First-principles data

aqueous-phase hydrolysis of the Si-O linkage by H$_3$O⁺ in the SiF$_3$-OSiH$_3$ cluster representing SiO$_2$, 3 further explicit waters, etchant at 1 mol/L, associative path by ωB97M-V/SMD//B3LYP-D4 (remark: this method missed its lab check; the change with temperature is unreliable; probably too high, as the hydronium must stay beside the bond) → effective activation Gibbs energy at 80 °C (maximum rise above the lowest preceding minimum, reactants included) 79.3 kJ/mol, log10 of the Eyring rate constant per bond (s⁻¹) at 80 °C and 1 M etchant 1.1, effective activation Gibbs energy at 160 °C (maximum rise above the lowest preceding minimum, reactants included) 97.1 kJ/mol, log10 of the Eyring rate constant per bond (s⁻¹) at 160 °C and 1 M etchant 1.2
InGaZnO$_4$ in P2/m, nitrogen at the oxygen position (NO), Ga and Zn ordered in rows, charge +1, spin 1, on the O site with 2 Ga and 2 Zn at a mean 1.99 Å, about Cs symmetry, nucleus: In with 6 O at 2.15 to 2.25 Å, 3.12 Å from the atom with the most spin by HSE06 (remark: this charge is never the stable one) → e²Qq/h of ¹¹⁵In 194 MHz, asymmetry parameter of the electric-field-gradient (EFG) tensor 0.47, spin density integrated over the atom's Voronoi cell -0.003 electrons, s-orbital spin population in the atom's PAW sphere -0.002 electrons, p-orbital spin population in the atom's PAW sphere -0.003 electrons
gas-phase dissociative attachment (e + In(CF$_3$)$_3$ → CF$_3$ + In(CF$_3$)$_2$⁻) by PBE0-D3(BJ)//ωB97X-D3(BJ) (remark: not checked against measurements) → thermochemical threshold E$_{th}$(0 K) -0.49 eV
amorphous phase of In-Ga-Zn-O with 1:3:2 cation stoichiometry, O atom (neighbours Ga at 1.86 Å (which has 4 O), Ga at 2.14 Å (5 O), In at 2.25 Å (4 O), In at 2.52 Å (4 O); 2.91 Å from the defect) at an O vacancy (charge +1; the missing O was bonded to 2 In, 1 Ga and 1 Zn; nearest metals In at 2.0 Å, In at 2.0 Å, Ga at 2.2 Å, Zn at 2.5 Å and Zn at 3.6 Å) by r2SCAN (remark: a learned potential made the glass; this form is never the stable one in HSE06) → s-orbital spin population in the atom's PAW sphere 0.017 electrons, p-orbital spin population in the atom's PAW sphere 0.063 electrons
otherwise H-covered Si(001)-2×1 with unrebonded SB steps, reaction PH3(g) → PH2* + H* (dissociative adsorption) at two neighbouring atoms of a step's edge (bare Si and bare Si), 4.73 nm² cell by HSE06-D3(BJ)//r2SCAN+rVV10 (remark: not checked against measurements) → adsorption energy before reaction (negative if bound) -1.14 eV, reaction energy from separated reactants to product -2.58 eV
wurtzite Al$_{0.75}$Sc$_{0.25}$N containing 8.33 at.% boron relative to total cations, (0001) film at -2% biaxial strain, one quasi-random Al32Sc12B4N48 cell, single domain by r2SCAN+rVV10 (remark: not checked against measurements) → C$_{11}$ 323 GPa, C$_{12}$ 156 GPa, C$_{13}$ 128 GPa, C$_{33}$ 294 GPa, C$_{44}$ 87 GPa
W(110) (clean surface), tetrakis(dimethylamido)hafnium adsorbed on a full inhibitor layer of methanesulfonic acid (bound by MeSO3H → CH3SO3* + ½ H2; 6.1 per nm²), less one molecule per cell,, 1.48 nm² cell by rev-vdW-DF2//r2SCAN+rVV10 (remark: not checked against measurements; its electronic state is in doubt) → molecular E$_{ads}$, negative for exothermic adsorption -0.66 eV
amorphous In-Ga-Zn oxide (In:Ga:Zn = 10:1:1), In atom (bonded to 6 O; 3.82 Å from the defect) at an O vacancy (charge 0; the missing O was bonded to 4 In; nearest metals In at 1.9 Å, In at 2.1 Å, In at 2.3 Å, In at 2.3 Å and In at 3.4 Å) by r2SCAN (remark: not checked against measurements; a learned potential made the glass; with the core hole its sign may differ) → In 1s binding energy shift without final-state effects, relative to the In average in the defect-free film -0.57 eV, initial-state In 1s core-level shift (CLS) from the same atom's binding energy in the pristine structure -0.02 eV
the reaction Ti(CH3)2Cl2* → Ti(CH3)Cl2* + CH3* on Al-terminated γ-TiAl(110) by RPBE//rev-vdW-DF2 (remark: this method puts whole depositions too far uphill; may include the slab's own magnetism) → Δ$_r$E for separately adsorbed species 0.12 eV
amorphous SiO2 with 4.1 OH per nm², reaction O-H* + Hf(NMe2)4 → O-Hf(NMe2)3* + HNMe2 (Hf(NMe2)4 = tetrakis(dimethylamido)hafnium) at a full inhibitor layer of 1,2,4-triazole (bound by triazole + OH* → C2H2N3* + H2O; 3.4 per nm²), 1.45 nm² cell by rev-vdW-DF2//r2SCAN+rVV10 (remark: not checked against measurements; one patch of a glass that a learned potential made; other bonds change too; the slab has a lower form) → energy of the adsorbed products relative to the separated reactants -1.67 eV, reaction energy including product desorption, relative to the separated reactants -1.26 eV
reaction BeBr$_2$(g) + e⁻ → BeBr⁻(g) + Br(g) by B2GP-PLYP-D3(BJ)//ωB97X-D3(BJ) (remark: not checked against measurements) → thermochemical threshold E$_{th}$(0 K) 3.58 eV
the gas-phase reaction [ZnHCl]2 → 2 ZnHCl by PBE0-D3(BJ) (remark: not checked against measurements) → dissociation enthalpy ΔH at 298 K 75.9 kJ/mol, entropy change of the reaction at 298 K and 1 bar 131 J/(mol K)
otherwise clean Si(001)-2×1 with one C atom replacing the atom at the nearest equivalent top site not bonded to the site, reaction SiH2Cl* → SiH2* + Cl* (decomposition of an adsorbed fragment; the group's Cl moves to a surface Si atom that is three or more bonds from its site, and its Si atom bonds to a surface Si atom that is two bonds from its site) at the two atoms of one dimer (Si-SiH2Cl and Si-Cl), 2.36 nm² cell by HSE06-D3(BJ)//r2SCAN+rVV10 (remark: not checked against measurements) → best-site reaction energy to the product, among the sites sampled -0.79 eV
gaseous Ta(GeH3)Cl4 by PBE0-D3(BJ) → μ 0.34 D, HOMO level -7.70 eV, calculated HOMO/LUMO gap, ΔE$_H$-L 4.44 eV, ZPE 74.2 kJ/mol, entropy at 298 K and standard pressure 461 J/(mol K), strongest infrared absorption peak, harmonic wavenumber 779 cm-1
free-standing monolayer 1T-HfS2 by G0W0 from r2SCAN → calculated band gap 3.04 eV
protolysis reaction Al(CH$_3$)$_3$(g) + HN(CH$_3$)$_2$(g) → Al(N(CH$_3$)$_2$)(CH$_3$)$_2$(g) + CH$_4$(g) by ωB97X-D3(BJ) → interatomic distance R(Al-N) of the newly created bond in the first product 1.78 Å, MBO of the newly formed Al–N bond in product 1 1.14, Hirshfeld partial charge on the Al atom of the first product 0.57 e, length of the new hydrogen–carbon bond in the second reaction product 1.10 Å, H–C Mayer bond order in the second product (new bond) 1.00
interstitial H near the Si(001)/Si$_4$O$_5$N$_2$ interface, 4.3 Å into the amorphous Si4O5N2 from interface 1, bonded to 1 N at charge +1, bonded to 1 Si at charge -1 by HSE06 (remark: one site in one model; one charge is only metastable; this method missed its lab check; includes rebonding) → mass-weighted distortion ΔQ (0/-1) 5.7 amu^½ Å
wurtzite AlN containing 8.33 at.% scandium relative to total cations, (0001) film at -1% biaxial strain, one quasi-random Al44Sc4N48 cell, uniform polarization reversal through the layered hexagonal structure by r2SCAN+rVV10 → P$_s$ = ΔP/2 along the c axis 134.5 μC/cm2, mean anion displacement between the two polarization states, relative to the cations 1.196 Å, path-averaged effective charge of an anion -2.95 e
wurtzite AlN, silicon at the nitrogen position (SiN), net spin 0 μB at charge +5 and 1 μB at charge +4, in a metastable form at charge +4 by HSE06 (remark: the same atoms are lower as another defect; it has rearranged away from the named sites; one charge is never the lowest (negative U); an unsure charge correction) → total mass-weighted distortion ΔQ (+5/+4) 7.10 amu^½ Å, ΔR$_{max}$ between charge states +5 and +4 0.93 Å
gas-phase reaction GaMe(OH)2 → Ga(OH)2 + Me by r2SCAN-D4//PBE0-D3(BJ) (remark: not checked against measurements) → BDE_298 290.7 kJ/mol
free-standing ZrO$_2$ slab (parent phase: non-polar orthorhombic Pbcn, orientation: (111), cation layers: 5), indexed on a 5.0 × 5.6 × 5.2 Å cell, with 1 HF taken up on each face per 48 Å² cell by one-shot HSE06 on r2SCAN+rVV10 orbitals and geometries (remark: not checked against measurements) → parent bulk phase energy with the monoclinic (P21/c) bulk set to zero 108.6 meV per cation
L12 Al3Sc in Pm-3m, Ti on Al's site by RPBE (remark: not checked against measurements) → relaxation volume ΔV$_{rel}$ 6.1 Å^3, on-site magnetic moment of the solute 1.0 μB, defect-induced change in total magnetic moment 1.6 μB, lowest (most negative or least positive) strain derivative of the formation energy among defect orientations, (001) biaxial tension -65 meV/%, (dE_f/dε_∥)_max over orientations, (001) biaxial strain, tension positive -19 meV/%, dE_f/dε for uniaxial stress ∥ [100] (ε > 0 in tension, min. over orientations) -45 meV/%
monoclinic HfO2 in P21/c, W on Hf's site next to a vacancy of Hf, charge -2, atom: W with 7 O at 1.77 to 2.29 Å, part of the defect by HSE06 ΔSCF on r2SCAN geometries (remark: such values missed their lab check, which had only other elements) → W 4f core-level shift with respect to W_Hf in the +2 charge state -1.15 eV
shorted metal-ferroelectric-metal structure of Pca2_1 Hf$_{0.5}$Zr$_{0.5}$O$_2$(001) with Pt(110) as top and bottom electrodes, 8 cation planes thick, ordered alloy, fcc Pt strained to fit the film, abrupt single-domain model, polarization counted from cubic fluorite, planes counted from the interface that the polarization points away from by r2SCAN+rVV10 (remark: not checked against measurements; the electrode is strained by up to 5.7%; an electrode reconstructed) → mean QTAIM charge of the cations in cation plane 1 2.61 e, mean QTAIM charge of the cations in cation plane 2 2.67 e, mean QTAIM charge of the cations in cation plane 3 2.67 e, mean QTAIM charge of the cations in cation plane 4 2.67 e, mean QTAIM charge of the cations in cation plane 5 2.67 e, mean QTAIM charge of the cations in cation plane 6 2.67 e